Relaxed structures from a DFT study of these cases:
- a layer of atomic F on the Al/Rh-terminated RhAl(110) surface; 10.6 F atoms/nm²
- subsurface interstitial F under the Al/Rh-terminated RhAl(110) surface
- inward diffusion of F at the Al/Rh-terminated RhAl(110) surface
- outward diffusion of F at the Al/Rh-terminated RhAl(110) surface
- the transition state for diffusion of F into the Al/Rh-terminated RhAl(110) surface

They can include metastable forms, forms that only their symmetry keeps from distorting, and reference structures, such as a clean host or a free molecule. Many lattices were held, and may come from another functional. Learned potentials proposed many of the starting structures, and made any amorphous part.

A slab (36 Al, 8 F and 36 Rh atoms), relaxed in rev-vdW-DF2 with the first 24 atoms held:
80
Lattice="8.9631 0 0 -2.9877 8.4505 0 0 0 24.1" pbc="T T F"
Rh 4.482 0 5.5
Al 1.992 0.704 5.5
Rh -0.498 1.408 5.5
Al 5.975 2.113 5.5
Rh 3.486 2.817 5.5
Al 0.996 3.521 5.5
Rh -1.494 4.225 5.5
Al 4.979 4.929 5.5
Rh 2.49 5.634 5.5
Al 0 6.338 5.5
Rh -2.49 7.042 5.5
Al 3.984 7.746 5.5
Al 0 0 7.613
Rh 6.473 0.704 7.613
Al 3.984 1.408 7.613
Rh 1.494 2.113 7.613
Al -0.996 2.817 7.613
Rh 5.477 3.521 7.613
Al 2.988 4.225 7.613
Rh 0.498 4.929 7.613
Al -1.992 5.634 7.613
Rh 4.482 6.338 7.613
Al 1.992 7.042 7.613
Rh -0.498 7.746 7.613
Al 1.996 0.707 9.707
Rh -0.495 1.412 9.723
Al 5.976 2.112 9.707
Rh 3.51 2.827 9.699
Al 1.001 3.523 9.714
Rh -1.493 4.223 9.715
Al 4.982 4.933 9.723
Rh 2.483 5.629 9.725
Al -0.002 6.327 9.719
Rh 6.47 7.046 9.721
Al 3.978 7.748 9.711
Rh 1.481 8.443 9.702
Rh 6.471 0.715 11.795
Al 3.992 1.412 11.844
Rh 1.518 2.109 11.784
Rh 5.497 3.509 11.823
Rh 0.487 4.895 11.841
Al 6.968 5.629 11.829
Rh 4.459 6.35 11.815
Rh -0.493 7.745 11.798
Al -0.016 0.06 11.879
Al -0.988 2.792 11.885
Al 2.998 4.208 11.861
Al 1.983 7.04 11.857
Rh -2.497 7.068 13.822
Al 1.983 0.69 13.908
Rh 3.475 2.809 13.928
Rh 7.411 4.363 13.932
Al 4.941 4.936 13.938
Rh 2.466 5.608 13.898
Rh 1.516 8.438 13.886
Al 5.955 2.084 13.995
Al 0.957 3.473 14.016
Al 0.018 6.332 13.97
Al 4.052 7.852 13.954
F -0.501 2.286 14.218
Rh 5.602 3.634 15.902
Rh 4.326 6.319 15.914
Rh -0.431 7.845 15.922
Rh 6.365 0.616 15.96
Rh 1.604 2.028 15.976
Rh 0.599 4.933 16.008
Al -2.037 5.888 16.087
Al 1.92 7.054 16.092
Rh 5.921 8.418 16.112
Al 3.051 4.114 16.206
Al 3.543 1.349 17.403
F 7.087 2.53 17.361
Al -0.16 2.685 17.567
F 3.75 3.178 17.75
F 5.076 0.871 18.007
F -0.01 4.279 18.218
Al 1.004 0.11 18.305
F 2.574 0.842 18.869
F 0.066 1.552 18.978
F -2.243 7.258 19.32

A slab (36 Al, 8 F and 36 Rh atoms), relaxed in rev-vdW-DF2 with the first 24 atoms held:
80
Lattice="8.9631 0 0 -2.9877 8.4505 0 0 0 24.1" pbc="T T F"
Rh 4.482 0 5.5
Al 1.992 0.704 5.5
Rh -0.498 1.408 5.5
Al 5.975 2.113 5.5
Rh 3.486 2.817 5.5
Al 0.996 3.521 5.5
Rh -1.494 4.225 5.5
Al 4.979 4.929 5.5
Rh 2.49 5.634 5.5
Al 0 6.338 5.5
Rh -2.49 7.042 5.5
Al 3.984 7.746 5.5
Al 0 0 7.613
Rh 6.473 0.704 7.613
Al 3.984 1.408 7.613
Rh 1.494 2.113 7.613
Al -0.996 2.817 7.613
Rh 5.477 3.521 7.613
Al 2.988 4.225 7.613
Rh 0.498 4.929 7.613
Al -1.992 5.634 7.613
Rh 4.482 6.338 7.613
Al 1.992 7.042 7.613
Rh -0.498 7.746 7.613
Rh 4.485 0.001 9.724
Al 1.991 0.697 9.709
Rh 8.446 1.404 9.705
Al 5.977 2.112 9.718
Rh 3.493 2.821 9.701
Al 0.995 3.524 9.717
Rh 7.456 4.218 9.705
Al 4.979 4.932 9.715
Rh 2.506 5.639 9.716
Al 0 6.34 9.712
Rh -2.49 7.043 9.714
Al 3.983 7.746 9.718
Rh 1.506 2.039 11.717
Rh 0.465 4.997 11.73
Rh 6.482 0.703 11.818
Rh 5.485 3.529 11.785
Al -2.001 5.66 11.844
Rh 4.484 6.342 11.819
Rh -0.498 7.743 11.825
Al 3.985 1.42 11.854
Al -0.961 2.816 11.895
Al 2.997 4.212 11.872
Al 1.992 7.049 11.881
Al 5.981 8.429 11.855
F 1.401 3.675 13.612
Rh 4.46 0.013 13.912
Al 2 0.713 13.933
Al 5.978 2.11 13.93
Rh 3.6 2.773 13.936
Rh 7.364 4.281 13.888
Rh 8.434 1.273 13.953
Al 4.923 4.961 13.986
Rh 2.53 5.743 13.973
Al 0.001 6.303 13.993
Rh 6.458 7.027 13.959
Al 3.956 7.743 14.019
Al 0.335 3.282 14.938
Rh 5.423 3.463 15.912
Rh -0.583 7.697 15.938
Rh 6.258 0.817 15.975
Rh 4.418 6.343 16.018
Rh 1.744 1.822 16.091
Al 2.007 7.228 16.117
Al -1.928 5.546 16.181
Rh 0.675 5.165 16.251
Al 8.765 0.265 16.438
Al 3.045 4.196 16.426
F 8.042 1.673 17.616
F 7.063 4.251 17.678
F 5.685 7.49 17.697
F 3.092 0.864 17.83
Al 4.419 1.99 17.757
Al -0.27 3.363 17.797
F 3.425 3.502 18.145
F 5.489 1.764 19.024
F 0.294 3.466 19.357

A slab (36 Al, 8 F and 36 Rh atoms), relaxed in rev-vdW-DF2 with the first 24 atoms held:
80
Lattice="8.9631 0 0 -2.9877 8.4505 0 0 0 24.1" pbc="T T F"
Rh 4.482 0 5.5
Al 1.992 0.704 5.5
Rh -0.498 1.408 5.5
Al 5.975 2.113 5.5
Rh 3.486 2.817 5.5
Al 0.996 3.521 5.5
Rh -1.494 4.225 5.5
Al 4.979 4.929 5.5
Rh 2.49 5.634 5.5
Al 0 6.338 5.5
Rh -2.49 7.042 5.5
Al 3.984 7.746 5.5
Al 0 0 7.613
Rh 6.473 0.704 7.613
Al 3.984 1.408 7.613
Rh 1.494 2.113 7.613
Al -0.996 2.817 7.613
Rh 5.477 3.521 7.613
Al 2.988 4.225 7.613
Rh 0.498 4.929 7.613
Al -1.992 5.634 7.613
Rh 4.482 6.338 7.613
Al 1.992 7.042 7.613
Rh -0.498 7.746 7.613
Rh 4.474 0.001 9.723
Al 1.982 0.689 9.722
Rh 8.463 1.407 9.717
Al 5.969 2.115 9.702
Rh 3.463 2.806 9.696
Al 0.997 3.518 9.702
Rh 7.465 4.225 9.74
Al 4.976 4.928 9.706
Rh 2.519 5.65 9.693
Al 0.001 6.338 9.719
Rh 6.472 7.035 9.726
Al 3.986 7.752 9.711
Rh 6.463 0.72 11.798
Rh 1.486 2.099 11.803
Rh 5.449 3.516 11.786
Al 2.98 4.207 11.845
Rh 0.546 4.908 11.756
Rh 4.485 6.34 11.814
Al 3.954 1.408 11.853
Al -1.003 2.835 11.887
Al 6.975 5.598 11.923
Al 1.97 7.051 11.852
Rh -0.529 7.705 11.851
Al 5.969 8.442 11.861
F -1.481 5.079 13.795
Rh 4.456 0.017 13.898
Rh 8.448 1.435 13.9
Al 5.971 2.176 13.901
Rh 3.453 2.822 13.935
Al 0.965 3.537 13.938
Al 4.884 4.968 13.889
Rh 2.43 5.644 13.881
Al 3.918 7.773 13.926
Al 2.011 0.699 13.967
Al -0.043 6.315 14.046
Rh 6.324 7.196 14.027
Rh -1.072 3.182 15.809
Rh 5.45 3.629 15.819
Rh 6.385 0.793 15.865
Rh 1.386 2.085 15.875
Rh 4.272 6.283 15.893
Rh 0.724 4.97 16.034
Rh -0.594 7.722 15.968
Al 1.941 7.208 16.123
Al 3.02 4.089 16.278
Al 5.845 8.422 16.434
Al -1.853 5.536 16.836
Al 4.603 1.791 17.397
F 6.009 6.86 17.607
F 3.667 0.434 17.913
F 8.072 0.818 17.886
F 3.34 3.065 17.854
Al 7.592 2.715 18.204
F 7.098 4.587 18.401
F 5.878 2.167 18.67
F -0.351 2.762 19.528

A slab (36 Al, 8 F and 36 Rh atoms), relaxed in rev-vdW-DF2 with the first 24 atoms held:
80
Lattice="8.9631 0 0 -2.9877 8.4505 0 0 0 24.1" pbc="T T F"
Rh 4.482 0 5.5
Al 1.992 0.704 5.5
Rh -0.498 1.408 5.5
Al 5.975 2.113 5.5
Rh 3.486 2.817 5.5
Al 0.996 3.521 5.5
Rh -1.494 4.225 5.5
Al 4.979 4.929 5.5
Rh 2.49 5.634 5.5
Al 0 6.338 5.5
Rh -2.49 7.042 5.5
Al 3.984 7.746 5.5
Al 0 0 7.613
Rh 6.473 0.704 7.613
Al 3.984 1.408 7.613
Rh 1.494 2.113 7.613
Al -0.996 2.817 7.613
Rh 5.477 3.521 7.613
Al 2.988 4.225 7.613
Rh 0.498 4.929 7.613
Al -1.992 5.634 7.613
Rh 4.482 6.338 7.613
Al 1.992 7.042 7.613
Rh -0.498 7.746 7.613
Al 1.986 0.704 9.71
Rh -0.497 1.408 9.717
Al 5.975 2.112 9.708
Rh 3.485 2.817 9.711
Al 0.993 3.521 9.712
Rh 7.468 4.224 9.721
Al 4.979 4.931 9.711
Rh 2.488 5.633 9.715
Al -0.005 6.334 9.711
Rh -2.49 7.042 9.723
Al 3.983 7.745 9.707
Rh 1.488 8.448 9.713
Rh 6.461 0.698 11.786
Al 3.971 1.406 11.845
Rh 1.495 2.112 11.798
Rh 5.476 3.52 11.794
Rh 0.493 4.928 11.8
Rh 4.475 6.337 11.797
Rh -0.514 7.742 11.805
Al 8.943 0.004 11.881
Al 7.966 2.797 11.874
Al 2.981 4.214 11.857
Al 6.956 5.631 11.88
Al 1.98 7.048 11.857
Al 1.972 0.681 13.935
Rh 8.449 1.397 13.916
Al 5.961 2.099 13.902
Rh 3.464 2.804 13.896
Rh 7.46 4.232 13.916
Al 4.938 4.935 13.949
Rh 2.487 5.634 13.865
Al -0.027 6.343 13.926
Rh 6.415 7.014 13.931
Rh 1.463 8.448 13.904
Al 0.955 3.52 13.955
Al 3.972 7.743 13.964
Rh 6.374 0.756 15.866
Rh 1.345 2.047 15.873
Rh 5.411 3.435 15.851
Rh 0.631 5.012 15.91
Rh -0.746 7.692 15.907
Rh 4.246 6.27 15.953
Al 6.982 5.539 16.105
Al 2.999 4.039 16.184
Al 1.858 7.236 16.161
Al 0.318 0.147 17.417
Al 4.529 1.578 17.506
Al -0.355 3.167 17.45
F 7.04 4.17 17.509
F 3.022 2.59 17.594
F 0.983 8.282 17.593
F 7.928 1.467 17.721
F 5.237 7.24 17.74
F 1.291 0.385 18.768
F 0.351 3.627 18.895
F 5.308 1.853 18.957

A slab (36 Al, 8 F and 36 Rh atoms), relaxed in rev-vdW-DF2 with the first 24 atoms held:
80
Lattice="8.9631 0 0 -2.9877 8.4505 0 0 0 24.1" pbc="T T F"
Rh 4.482 0 5.5
Al 1.992 0.704 5.5
Rh -0.498 1.408 5.5
Al 5.975 2.113 5.5
Rh 3.486 2.817 5.5
Al 0.996 3.521 5.5
Rh -1.494 4.225 5.5
Al 4.979 4.929 5.5
Rh 2.49 5.634 5.5
Al 0 6.338 5.5
Rh -2.49 7.042 5.5
Al 3.984 7.746 5.5
Al 0 0 7.613
Rh 6.473 0.704 7.613
Al 3.984 1.408 7.613
Rh 1.494 2.113 7.613
Al -0.996 2.817 7.613
Rh 5.477 3.521 7.613
Al 2.988 4.225 7.613
Rh 0.498 4.929 7.613
Al -1.992 5.634 7.613
Rh 4.482 6.338 7.613
Al 1.992 7.042 7.613
Rh -0.498 7.746 7.613
Rh 4.477 -0.001 9.704
Al 1.987 0.705 9.708
Rh -0.495 1.409 9.725
Al 5.981 2.116 9.708
Rh 3.486 2.818 9.714
Al 0.993 3.518 9.711
Rh -1.488 4.227 9.724
Al 4.985 4.932 9.711
Rh 2.486 5.632 9.714
Al -0.004 6.338 9.709
Rh -2.487 7.042 9.725
Al 3.987 7.744 9.709
Rh 6.463 0.7 11.778
Al 3.987 1.42 11.835
Rh 1.496 2.111 11.808
Rh 5.493 3.527 11.798
Al 3.004 4.214 11.846
Rh 0.499 4.931 11.804
Rh 4.486 6.337 11.796
Al 1.994 7.055 11.844
Rh -0.501 7.752 11.799
Al 7.967 2.807 11.887
Al 6.967 5.636 11.894
Al 5.969 8.447 11.888
Rh 2.522 5.639 13.849
Rh 4.481 0.027 13.866
Al 1.983 0.709 13.944
Rh 8.445 1.386 13.904
Al 5.981 2.102 13.933
Rh 3.489 2.828 13.889
Al 0.969 3.522 13.914
Rh -1.491 4.237 13.95
Al -0.007 6.342 13.895
Al 4.983 4.93 13.972
Rh 6.465 7.016 13.953
Al 4.003 7.751 13.95
Rh 6.42 0.694 15.868
Rh 1.434 2.123 15.919
Rh 5.556 3.499 15.881
Rh 0.661 4.987 15.864
Rh 4.355 6.287 15.946
Rh -0.414 7.799 15.862
Al 1.959 7.117 16.023
Al 3.051 4.094 16.192
Al -1.885 5.595 16.319
Al 3.312 1.325 17.403
F 4.957 8.179 17.467
Al 0.6 0.407 17.599
F 3.709 3.115 17.74
F 7.407 4.14 17.652
F -1.91 6.916 17.683
Al 0.101 3.297 17.773
F 4.883 0.776 17.875
F 2.151 0.668 18.686
F -0.23 1.756 18.664
F 0.877 4.255 18.926

A slab (36 Al, 8 F and 36 Rh atoms), relaxed in rev-vdW-DF2 with the first 24 atoms held:
80
Lattice="8.9631 0 0 -2.9877 8.4505 0 0 0 24.1" pbc="T T F"
Rh 4.482 0 5.5
Al 1.992 0.704 5.5
Rh -0.498 1.408 5.5
Al 5.975 2.113 5.5
Rh 3.486 2.817 5.5
Al 0.996 3.521 5.5
Rh -1.494 4.225 5.5
Al 4.979 4.929 5.5
Rh 2.49 5.634 5.5
Al 0 6.338 5.5
Rh -2.49 7.042 5.5
Al 3.984 7.746 5.5
Al 0 0 7.613
Rh 6.473 0.704 7.613
Al 3.984 1.408 7.613
Rh 1.494 2.113 7.613
Al -0.996 2.817 7.613
Rh 5.477 3.521 7.613
Al 2.988 4.225 7.613
Rh 0.498 4.929 7.613
Al -1.992 5.634 7.613
Rh 4.482 6.338 7.613
Al 1.992 7.042 7.613
Rh -0.498 7.746 7.613
Al 1.986 0.699 9.71
Rh -0.498 1.409 9.72
Al 5.976 2.113 9.704
Rh 3.483 2.815 9.707
Al 0.992 3.522 9.711
Rh 7.467 4.226 9.725
Al 4.98 4.93 9.707
Rh 2.492 5.634 9.717
Al -0.005 6.337 9.712
Rh 6.469 7.04 9.728
Al 3.985 7.747 9.706
Rh 1.49 8.449 9.715
Rh 6.47 0.703 11.789
Al 3.969 1.408 11.839
Rh 1.488 2.108 11.795
Rh 5.471 3.518 11.793
Al 2.982 4.203 11.847
Rh 0.498 4.933 11.802
Rh 4.482 6.338 11.81
Al 1.976 7.044 11.846
Rh -0.517 7.739 11.812
Al 8.957 0.003 11.884
Al 7.964 2.819 11.877
Al -1.991 5.633 11.886
Al 1.997 0.71 13.947
Rh 8.437 1.386 13.928
Al 5.983 2.106 13.911
Rh 3.47 2.804 13.899
Al 0.957 3.504 13.934
Rh -1.486 4.256 13.931
Al 4.962 4.936 13.898
Rh 2.468 5.618 13.866
Al 3.969 7.742 13.915
Rh 1.473 8.443 13.864
Al -0.018 6.339 13.994
Rh 6.458 7.043 13.986
Rh 5.46 3.505 15.8
Rh 6.282 0.666 15.866
Rh 1.415 2.078 15.863
Rh 0.633 4.92 15.944
Rh 4.308 6.273 15.879
Rh -0.531 7.807 15.945
Al 1.923 7.049 16.053
Al 3.053 4.113 16.176
Al 8.808 0.058 16.274
Al -1.938 5.635 16.273
Al 4.45 1.724 17.315
F 6.088 6.962 17.42
F 0.099 3.267 17.586
F 7.958 1.028 17.743
F 6.858 4.379 17.744
F 3.253 3.075 17.775
F 3.487 0.435 17.941
Al 7.561 2.75 18.368
F 5.782 2.158 18.505
F 7.869 2.851 19.997

A slab (36 Al, 8 F and 36 Rh atoms), relaxed in rev-vdW-DF2 with the first 24 atoms held:
80
Lattice="8.9631 0 0 -2.9877 8.4505 0 0 0 24.1" pbc="T T F"
Rh 4.482 0 5.5
Al 1.992 0.704 5.5
Rh -0.498 1.408 5.5
Al 5.975 2.113 5.5
Rh 3.486 2.817 5.5
Al 0.996 3.521 5.5
Rh -1.494 4.225 5.5
Al 4.979 4.929 5.5
Rh 2.49 5.634 5.5
Al 0 6.338 5.5
Rh -2.49 7.042 5.5
Al 3.984 7.746 5.5
Al 0 0 7.613
Rh 6.473 0.704 7.613
Al 3.984 1.408 7.613
Rh 1.494 2.113 7.613
Al -0.996 2.817 7.613
Rh 5.477 3.521 7.613
Al 2.988 4.225 7.613
Rh 0.498 4.929 7.613
Al -1.992 5.634 7.613
Rh 4.482 6.338 7.613
Al 1.992 7.042 7.613
Rh -0.498 7.746 7.613
Rh 4.485 0 9.721
Al 1.99 0.699 9.71
Rh 8.446 1.405 9.708
Al 5.978 2.113 9.718
Rh 3.493 2.821 9.7
Al 0.994 3.523 9.716
Rh 7.457 4.218 9.708
Al 4.98 4.933 9.715
Rh 2.506 5.64 9.714
Al 0.001 6.338 9.712
Rh -2.488 7.042 9.716
Al 3.983 7.746 9.717
Rh 1.505 2.045 11.721
Rh 0.471 4.993 11.732
Rh 6.481 0.703 11.817
Al 3.987 1.418 11.845
Rh 5.488 3.531 11.786
Rh 4.485 6.343 11.817
Rh -0.497 7.741 11.819
Al -0.96 2.82 11.904
Al 2.996 4.218 11.865
Al -1.997 5.651 11.857
Al 1.994 7.048 11.881
Al -2.981 8.43 11.856
F 1.373 3.687 13.655
Rh 4.457 0.012 13.907
Al 1.995 0.705 13.916
Al 5.967 2.116 13.925
Rh 3.58 2.775 13.902
Rh 7.37 4.266 13.918
Rh 8.428 1.275 13.963
Al 4.924 4.964 13.985
Rh 2.529 5.744 13.972
Al 0 6.295 13.982
Rh 6.46 7.024 13.955
Al 3.955 7.749 14.023
Al 0.353 3.247 15.01
Rh 5.361 3.459 15.909
Rh -0.563 7.685 15.924
Rh 6.232 0.837 15.978
Rh 4.431 6.368 16.018
Rh 1.877 1.809 16.075
Al 2.008 7.225 16.118
Al -1.956 5.547 16.185
Rh 0.645 5.177 16.258
Al 8.758 0.419 16.453
Al 3.017 4.253 16.47
F 8.141 1.841 17.633
F 6.967 4.367 17.741
F 5.695 7.616 17.671
Al 4.355 2.068 17.8
Al -0.331 3.57 17.91
F 3.057 0.933 17.968
F 3.411 3.6 18.21
F 5.543 1.825 18.956
F 0.178 3.648 19.489

A slab (36 Al, 8 F and 36 Rh atoms), relaxed in rev-vdW-DF2 with the first 24 atoms held:
80
Lattice="8.9631 0 0 -2.9877 8.4505 0 0 0 24.1" pbc="T T F"
Rh 4.482 0 5.5
Al 1.992 0.704 5.5
Rh -0.498 1.408 5.5
Al 5.975 2.113 5.5
Rh 3.486 2.817 5.5
Al 0.996 3.521 5.5
Rh -1.494 4.225 5.5
Al 4.979 4.929 5.5
Rh 2.49 5.634 5.5
Al 0 6.338 5.5
Rh -2.49 7.042 5.5
Al 3.984 7.746 5.5
Al 0 0 7.613
Rh 6.473 0.704 7.613
Al 3.984 1.408 7.613
Rh 1.494 2.113 7.613
Al -0.996 2.817 7.613
Rh 5.477 3.521 7.613
Al 2.988 4.225 7.613
Rh 0.498 4.929 7.613
Al -1.992 5.634 7.613
Rh 4.482 6.338 7.613
Al 1.992 7.042 7.613
Rh -0.498 7.746 7.613
Al 1.986 0.704 9.704
Rh 8.46 1.407 9.719
Al 5.971 2.112 9.708
Rh 3.485 2.818 9.715
Al 0.993 3.521 9.709
Rh -1.492 4.226 9.719
Al 4.978 4.93 9.708
Rh 2.489 5.633 9.719
Al -0.003 6.336 9.708
Rh 6.47 7.042 9.717
Al 3.98 7.744 9.708
Rh 1.489 8.45 9.719
Rh 6.458 0.698 11.801
Rh 1.483 2.108 11.794
Rh 5.474 3.519 11.793
Rh 0.5 4.929 11.806
Rh 4.474 6.338 11.8
Rh -0.516 7.744 11.791
Al 8.944 0.004 11.872
Al 3.964 1.411 11.859
Al 7.955 2.803 11.863
Al 2.985 4.211 11.867
Al 6.96 5.628 11.865
Al 1.978 7.039 11.863
Al 1.98 0.701 13.937
Rh 8.422 1.38 13.936
Al 5.956 2.098 13.931
Rh 3.466 2.814 13.914
Al 0.967 3.493 13.912
Rh 7.448 4.214 13.897
Al 4.961 4.924 13.924
Rh 2.494 5.632 13.931
Al -0.033 6.352 13.917
Rh 6.462 7.038 13.912
Al 3.96 7.758 13.942
Rh 1.451 8.435 13.888
Rh 0.42 4.868 15.845
Rh 6.175 0.665 15.915
Rh 1.383 2.104 15.862
Rh 5.362 3.451 15.86
Rh 4.48 6.353 15.878
Rh -0.624 7.726 15.903
Al 1.901 7.008 16.119
Al 6.976 5.523 16.156
Al 8.755 0.239 16.348
Al 2.987 4.199 16.28
F 2.269 5.617 17.42
Al 4.314 1.622 17.516
Al -0.508 3.175 17.487
F 7.823 1.465 17.568
F 6.903 4.187 17.626
F 5.81 7.405 17.578
F 3.022 2.962 17.7
F 3.221 0.285 17.782
F 5.269 1.859 18.874
F 0.261 3.399 18.952

A slab (36 Al, 8 F and 36 Rh atoms), relaxed in rev-vdW-DF2 with the first 24 atoms held:
80
Lattice="8.9631 0 0 -2.9877 8.4505 0 0 0 24.1" pbc="T T F"
Rh 4.482 0 5.5
Al 1.992 0.704 5.5
Rh -0.498 1.408 5.5
Al 5.975 2.113 5.5
Rh 3.486 2.817 5.5
Al 0.996 3.521 5.5
Rh -1.494 4.225 5.5
Al 4.979 4.929 5.5
Rh 2.49 5.634 5.5
Al 0 6.338 5.5
Rh -2.49 7.042 5.5
Al 3.984 7.746 5.5
Al 0 0 7.613
Rh 6.473 0.704 7.613
Al 3.984 1.408 7.613
Rh 1.494 2.113 7.613
Al -0.996 2.817 7.613
Rh 5.477 3.521 7.613
Al 2.988 4.225 7.613
Rh 0.498 4.929 7.613
Al -1.992 5.634 7.613
Rh 4.482 6.338 7.613
Al 1.992 7.042 7.613
Rh -0.498 7.746 7.613
Rh 4.485 0 9.723
Al 1.991 0.698 9.709
Rh 8.446 1.404 9.705
Al 5.977 2.113 9.718
Rh 3.493 2.821 9.701
Al 0.994 3.524 9.716
Rh 7.456 4.218 9.706
Al 4.979 4.932 9.715
Rh 2.506 5.639 9.716
Al 0 6.34 9.711
Rh -2.49 7.042 9.715
Al 3.983 7.746 9.718
Rh 1.505 2.041 11.718
Rh 0.465 4.997 11.729
Rh 6.481 0.703 11.818
Rh 5.487 3.53 11.787
Al -2.001 5.656 11.848
Rh 4.483 6.342 11.819
Rh -0.498 7.742 11.824
Al 3.984 1.42 11.852
Al -0.961 2.817 11.896
Al 2.997 4.214 11.87
Al 1.992 7.049 11.882
Al 5.981 8.428 11.854
F 1.389 3.681 13.617
Rh 4.459 0.013 13.912
Al 1.998 0.712 13.927
Al 5.974 2.111 13.927
Rh 3.594 2.775 13.926
Rh 7.367 4.276 13.897
Rh 8.432 1.274 13.951
Al 4.924 4.963 13.986
Rh 2.53 5.743 13.974
Al 0 6.302 13.989
Rh 6.457 7.027 13.958
Al 3.956 7.745 14.02
Al 0.344 3.27 14.955
Rh 5.407 3.46 15.911
Rh -0.582 7.694 15.933
Rh 6.255 0.823 15.973
Rh 4.424 6.352 16.018
Rh 1.784 1.818 16.086
Al 2.009 7.23 16.116
Rh 0.662 5.172 16.247
Al -1.939 5.548 16.182
Al 8.77 0.3 16.431
Al 3.038 4.212 16.431
F 8.053 1.719 17.598
F 7.036 4.289 17.698
F 5.679 7.531 17.692
Al 4.399 2.024 17.771
Al -0.29 3.417 17.816
F 3.091 0.879 17.858
F 3.41 3.533 18.163
F 5.496 1.804 19.016
F 0.273 3.496 19.377
